an O vacancy with added NH near the interface of SiO2 on Si(001) (model 2), 5.2 Å into the amorphous SiO2 from interface 1 by HSE06 (remark: one site in one model; shallow levels aren't counted) => stable charge state throughout the Si band gap 0.00 e
V_O defect in the interface region of Si2N2O on Si(001), site in the amorphous Si2N2O film, 4.0 Å off interface 1, CN = 2 (Si) by r2SCAN (remark: one site in one model; shallow levels aren't counted) => stable charge state throughout the Si band gap 0.00 e